Computed values

crystal & system & functional & remark & outward kinetic energy of escaped silicon (estimated, 23.43 eV recoil) [eV] & outward kinetic energy of escaped silicon (estimated, 27.56 eV recoil) [eV] \\
\hline
amorphous SiO2 with 1.4 free OH per nm² & recoil ejection of Si from the surface, kick along the outward normal to the Si atom, which has 4 Si-O bonds to the surface and lies 1.27 Å below the highest atom, 1.45 nm² cell at 0 K & r²SCAN molecular dynamics & not checked against measurements; a learned potential made the glass & 0.49 & 5.65 \\